| formula | system | theory | remark | result |
|---|---|---|---|---|
| Si0.5Ge0.5(100)-(2×1), with one H on each dimer atom | surface Si atom (bonded to 2 Si and Ge, and to Al of the adsorbate; 0.1 Å below the adsorbate-free surface's top heavy atom) beside the adsorbed product of the step Si-H* + AlCl3 → Si-AlCl2* + HCl, coverage 0.82 per nm² | r2SCAN ΔSCF on r2SCAN+rVV10 geometries | its lab check passed, but had no case like this; one random arrangement of the alloy; the product may have lower forms | Si 2p3/2 binding energy (referenced to the vacuum level of the adsorbate-free surface, calibrated to one measured line) 103.87 eV; Si 2p3/2 BE shift from the substrate signal -0.09 eV; initial-state contribution to the Si 2p3/2 core-level shift relative to the substrate peak -0.20 eV; final-state term of ΔE_B(Si 2p3/2) relative to the substrate peak 0.11 eV |
| α-cristobalite SiO2(101) with 4.9 single silanols per nm² | band of the C-C stretch of CH2 bonded to two C (mixed with the rock of CH2 bonded to two C; wag of CH2 bonded to two C; the highest in wavenumber of 4 such; one mode per cell) at the reacting site after the step O-H* + Ir(EtCp)(cod) → O-Ir(cod)* + EtCpH (cod = 1,5-cyclooctadiene), 1.6 nm² cell | rev-vdW-DF2 | such values missed their lab check in r2SCAN+rVV10; the product may have lower forms | harmonic wavenumber 1073 cm⁻¹ |
| [NbO(C10H13N2O8)(H2O)] in aqueous solution | distorted pentagonal bipyramidal, singlet, ligand bound by 2 amine N and 3 carboxyl O, protonated at carboxyl O; ligand, in any protonation state: ethylenediaminetetraacetate | B3LYP-D4/C-PCM with no outer waters | - | O–H bond length of the H with the most positive partial charge 0.973 angstrom; zero-point vibrational energy (ZPVE) 737.7 kJ/mol; CN_Nb 7 |
| amorphous indium-gallium oxide (1:2 In:Ga) | Ga atom (bonded to 6 O; to 5 O without the defect; 3.04 Å from the defect) at an O vacancy (charge +2; the missing O was bonded to 1 In and 2 Ga; nearest metals Ga at 1.7 Å, Ga at 2.0 Å, In at 2.5 Å, Ga at 3.0 Å and Ga at 3.0 Å) | DFT (r2SCAN) | such values missed their lab check; a learned potential made the glass | ⁷¹Ga quadrupolar coupling constant C_Q 21.9 MHz; quadrupole asymmetry parameter η 0.44 |